rev-vdW-DF2 predicts that ZrF4* + AlI2* → AlFI2* + ZrF3* on the Al-terminated (110) surface of D0₂₃ ZrAl3 has a TS Zr···F distance (bond cleavage) of 3.41 Å, a F–Al distance in the transition state, forming bond of 1.86 Å, a ν_imag of the transition state (magnitude, slab frozen) of 14 cm^-1, a net charge on the adsorbate at the saddle point (Bader partitioning) of -1.38 e and a ΔZPE‡ (forward) of -0.01 eV.